DFT results

- a-SiO₂ with OH coverage of 4.1 nm⁻², C atom (bonded to 3 H and Al; one of 2 alike) of intact adsorbed AlHMe2, coverage 0.69 per nm²: HSE06 ΔSCF on r²SCAN+rVV10 geometries (remark: not checked against measurements; one small patch, and a learned potential made the glass; the surface is metastable, as it has a lower form; at best metastable, as a reacted form is lower) core-level C 1s binding-energy shift (relative to C bonded to 3 H and Al in gaseous AlHMe2) -1.30 eV
- bare Mo(110), C atom (bonded to H, C and S, and to 2 Mo of the surface) of intact adsorbed thiophene, coverage 0.89 per nm²: RPBE ΔSCF on r²SCAN+rVV10 geometries (remark: not checked against measurements; at best metastable, as a reacted form is lower) core-level C 1s binding-energy shift (relative to C bonded to H, C and S in gaseous thiophene, after adding the adsorbate-free surface's work function) -1.32 eV
- OH-terminated m-HfO₂(1̄11) (terminal OH: 2.3 nm⁻², bridging OH: 2.3 nm⁻²), C atom (bonded to H and 2 C; one of 2 alike) of intact adsorbed pyrrole, coverage 0.76 per nm²: r²SCAN ΔSCF on r²SCAN+rVV10 geometries (remark: not checked against measurements) core-level C 1s binding-energy shift (relative to C bonded to H and 2 C in gaseous pyrrole) -0.52 eV, initial-state part of the C 1s shift (relative to C bonded to H and 2 C in gaseous pyrrole) 0.75 eV, final-state (screening) part of the C 1s shift (relative to C bonded to H and 2 C in gaseous pyrrole) -1.27 eV
- hydroxylated α-Al2O3(0001), with 15.3 bridging OH per nm², C atom (in C10H14IrO4; bonded to H and 2 C; C-C 1.39 to 1.42 Å) of the adsorbed product of the step O-H* + Ir(acac)3 → O-Ir(acac)2* + Hacac, coverage 0.73 per nm²: PBEsol ΔSCF on r²SCAN+rVV10 geometries (remark: not checked against measurements; the product may have lower forms) core-level C 1s binding-energy shift (relative to C bonded to H and 2 C in gaseous Ir(acac)3) -1.26 eV
- Ru(0001) with 1 ML of H in fcc sites, C atom (bonded to 3 H and N; one of 8 alike) of intact adsorbed Hf(NMe2)4, coverage 0.99 per nm²: PBEsol ΔSCF on r²SCAN+rVV10 geometries (remark: not checked against measurements; partly dissociated, with a bond stretched by over 18%; a bond of the surface opens) ΔBE(C 1s) vs. C bonded to 3 H and N in Hf(NMe2)4(g) after adding Φ of the adsorbate-free surface -0.53 eV
- bare W(110) surface, C atom (in C5MoO5; bonded to O and Mo, and to 3 W of the surface; one of 2 alike) of reacted Mo(CO)6 (split into C5MoO5 (on W) and CO (on W)), coverage 0.88 per nm²: PBEsol ΔSCF on r²SCAN+rVV10 geometries (remark: not checked against measurements; other products may be lower) C 1s core-level shift (work function of the adsorbate-free surface added) with respect to C bound to O and Mo in gaseous molybdenum hexacarbonyl -3.82 eV
- clean RuAl(110) surface, C atom (bonded to 2 H, N and C; C-N 1.43 Å, C-C 1.51 Å) of intact adsorbed SiH3(NEt2), coverage 1.00 per nm²: RPBE ΔSCF on r²SCAN+rVV10 geometries (remark: not checked against measurements; at best metastable, as a reacted form is lower) core-level C 1s binding-energy shift (relative to C bonded to 2 H, N and C in gaseous SiH3(NEt2), after adding the adsorbate-free surface's work function) -1.40 eV
- H-terminated Si(100)-(2×1) (one H per dimer atom), C atom (in C10H24MoN3; bonded to 3 H and C; one of 6 alike) of the adsorbed product of the step Si-H* + Mo(NtBu)2(NMe2)2 → Si-Mo(NtBu)2(NMe2)* + HNMe2, coverage 0.85 per nm²: PBEsol ΔSCF on r²SCAN+rVV10 geometries (remark: not checked against measurements; the product may have lower forms) core-level C 1s binding-energy shift (relative to C bonded to 3 H and C in gaseous Mo(NtBu)2(NMe2)2) -0.34 eV